TS of the ligand exchange Rh(CH2CHCH2)(CO)2(g) + GeH4(g) → RhH(CO)2(g) + GeH3CH2CHCH2(g), elementary reaction 1 of 2 in the spin-singlet route
functional: ωB97X-D3(BJ)
Ge-C bond distance (bond that forms during the reaction): 3.48 Å
Mayer bond order of the Ge–C bond formed in the reaction: 0.03